First-principles data

| compound | symmetry | case | theory | remark | result |
|---|---|---|---|---|---|
| SiH₂Cl₂/wz-ZnO(101̄0) (clean) | - | molecularly adsorbed at 0.75 per nm² | rev-vdW-DF2//r2SCAN+rVV10 | not checked against measurements; partly dissociated, with a bond stretched by over 18%; a bond of the surface opens | adsorption energy, negative when adsorption is favourable -2.39 eV |
| c-CCH(O)CH₂CH₂CCHCH₂CH₂/Ir(111) | - | - | r2SCAN+rVV10//rev-vdW-DF2 | the same calculation in rev-vdW-DF2 missed its lab check | formation energy relative to H₂O(g), CH₄(g) and H₂(g) 7.36 eV |
| non-crystalline InGaZnO₄ | - | In atom (neighbours O at 2.13, 2.17, 2.19, 2.20 and 2.26 Å; H at 1.97 Å; nearest metal Zn at 3.14 Å; 1.97 Å from the defect) at an O vacancy holding one H (charge +1; as H on metal; the missing O was bonded to 3 In and 1 Ga; nearest metals In at 2.1 Å, In at 2.2 Å, Ga at 2.3 Å, In at 2.3 Å and Ga at 3.3 Å) | r2SCAN | such values missed their lab check, which had only other elements; a learned potential made the glass | QCC C_Q for In-115 -111 MHz; electric field gradient asymmetry parameter 0.18 |
| fluorinated bixbyite In₂O₃ (111) surface, 3.4 bridging fluorine atoms per nm², after replacing 1.1 O per nm² by 2 F each | - | removal of one surface atom as InF3(g), lateral cell area of 1.78 nm² | rev-vdW-DF2//r2SCAN+rVV10 | not checked against measurements; an upper bound | E_removal (easiest site found, any ligands from the surface) 5.04 eV |
| the reaction H2O* + I* → HI* + OH* on Si-terminated PtSi(011) (axes b < a < c) | - | - | rev-vdW-DF2 | this method missed its lab check | barrier height from the separately adsorbed reactants 0.42 eV |
| the gas-phase reaction [Pb(OEt)2]2 → 2 Pb(OEt)2 | - | - | PBE0-D3(BJ) | not checked against measurements | 298 K dissociation enthalpy 169.2 kJ mol⁻¹; reaction entropy at a temperature of 298 K and a pressure of 1 bar 200 J/(mol K) |
| a-Si₃N₄ surface bearing 4.3 NH₂ groups and 4.3 NH groups per nm² | - | reaction [C4H10O3Si]H* + HfCp(NMe2)3 → [C4H10O3Si]Hf(C5H5)(NMe2)2* + HNMe2 (HfCp(NMe2)3 = (cyclopentadienyl)tris(dimethylamido)hafnium) at a full inhibitor layer of butyltrihydroxysilane (bound by Si(nBu)(OH)3 + NH2* → SiC4H11O3* + NH3; 3.4 per nm²), less one molecule per cell,, 1.16 nm² slab cell, gas phase at 10 Pa | transition-state theory on r2SCAN+rVV10 | not checked against measurements; its edge-sharing tetrahedra may be unusually reactive; one patch of a glass that a learned potential made; the reference layer relaxed to a lower form; the slab has a lower form; with estimated vibrations | log10(ν / s⁻¹) of the reaction out of the adsorbed state at 250 °C 11.2; log10 of the first-order rate constant for reaction of the adsorbed species, in s⁻¹, at 250 °C 11.6; log10 of the rate constant of the reverse reaction in s⁻¹ at 250 °C 7.5; log10 of the reaction probability per surface collision at 250 °C 0.0 |
| D022 VNi3 | I4/mmm | (101) top surface, current in that plane and perpendicular to [010], single crystal with fully diffuse surfaces | r2SCAN + a Boltzmann size-effect model | not checked against measurements; its bulk resistivity comes from a calculation that missed its lab check | ρ(295 K) of a square wire, w = h = 5 nm 35.2 μΩ cm; ρ(295 K) of a square wire, w = h = 10 nm 23.6 μΩ cm; ρ(295 K) of a square wire, w = h = 20 nm 17.9 μΩ cm |